{"compound": "CsSH", "space_group": "I4/m", "method": "r2SCAN+SOC", "valence spin splitting [meV]": 0.00, "valence spin splitting coefficient α [eV Å]": 0.00, "conduction spin splitting [meV]": 0.00, "conduction spin splitting coefficient α [eV Å]": 0.00}
{"compound": "SrTaAsO6", "space_group": "P312, #149", "method": "r2SCAN shifted to the HSE06 gap", "onset of direct absorption at 1 per μm [eV]": 5.09, "calculated onset above band gap [eV]": 0.71, "onset of direct absorption at 10 per μm [eV]": 5.52, "direct absorption at 589 nm [per μm]": 0.00, "efficiency of an ideal solar cell 0.5 μm thick by direct absorption [%]": 0.0}
{"compound": "TlNbO4", "space_group": "P2/c", "method": "r2SCAN shifted to the HSE06 gap", "refractive index at long wavelengths": 2.31, "electronic permittivity": 5.33, "refractive index at 589 nm": 2.41, "birefringence at long wavelengths": 0.143, "birefringence at 589 nm": 0.171, "Abbe number": 17}
{"compound": "lithium ytterbium sulfide", "space_group": "R-3m, #166", "method": "r2SCAN", "volume [Å³ per atom]": 19.7}
{"compound": "La3Ru4Ge4", "space_group": "I-43m, #217", "method": "r2SCAN", "reflectance (450 nm) [%]": 49, "reflectance (550 nm) [%]": 48, "reflectance (633 nm) [%]": 51, "reflectance (650 nm) [%]": 50}
{"compound": "RbSn2(AsO4)3", "space_group": "R-3c, #167", "system": "119Sn Mössbauer effect", "method": "r2SCAN", "isomer shift against CaSnO3 or SnO2 (Sn) [mm/s]": -0.22, "quadrupole splitting (Sn) [mm/s]": 0.11, "field gradient Vzz (Sn) [×10²¹ V/m²]": -1.35, "field gradient's asymmetry (Sn)": 0.00}
{"compound": "FrTl2Cl3", "space_group": "I4/mmm", "method": "r2SCAN+rVV10", "electron density of states mass [m_e]": 2.4, "effective density of conduction states at 300 K [per cm³]": 9.3e+19, "distance to the next conduction band [eV]": 0.00, "hole mass [m_e]": 0.96, "hole density of states mass [m_e]": 2.2, "effective density of valence states at 300 K [per cm³]": 8e+19}
{"compound": "SrB2O(OH)6·2H2O", "space_group": "P-1, #2", "method": "r2SCAN+SOC", "valence spin splitting [meV]": 0.00, "valence spin splitting coefficient α [eV Å]": 0.00, "conduction spin splitting [meV]": 0.00, "conduction spin splitting coefficient α [eV Å]": 0.00}